Computed values

Q: What does r²SCAN+rVV10 give for the band of the antisymmetric C-H stretch of CH3 bonded to N (the higher in wavenumber of 2 such; 2 modes per cell) at the reacting site after the step O-H* + Hf(NEtMe)4 → O-Hf(NEtMe)3* + HNEtMe on silicon (100)-(2×1) surface with one OH group and one hydrogen atom per dimer and the groups lined up on one side of the row (1.2 nm² cell) (remark: the product may have lower forms)?
A: The ω_harm (intensity-weighted mean) is 3053 cm-1, the anharmonic wavenumber ν̃_anh (Morse approximation) is 2917 cm-1 and the harmonic wavenumber after deuteration (H → D) is 2261 cm-1.

Q: What does LAK on r²SCAN geometries give for an O atom (bonded to 1 In, 1 Ga and 1 Zn; 3.08 Å from the defect) at an O vacancy holding two H (charge 0; as two H on metals; the missing O was bonded to 2 In, 1 Ga and 1 Zn; nearest metals Ga at 2.1 Å, In at 2.2 Å, Zn at 2.3 Å, In at 2.5 Å and Zn at 3.2 Å) in amorphous InGaZnO4 (remark: such values missed their lab check; a learned potential made the glass)?
A: The ¹⁷O quadrupolar coupling constant C_Q is 5.58 MHz.